DFT results

Compound; Case; Theory; Remark; Minimum bond distance r_min(O–Hf) [Å]; Largest bond length d(O–Hf) [Å]
clean m-HfO2(001); "surface O atom (bonded to 2 Hf; level with the adsorbate-free surface's top heavy atom) beside intact adsorbed iPrOH, at a coverage of 0.95/nm²"; r²SCAN+rVV10; "the surface is metastable, as it has a lower form; at best metastable, as a reacted form is lower; a bond of the surface opens"; 1.94; 2.03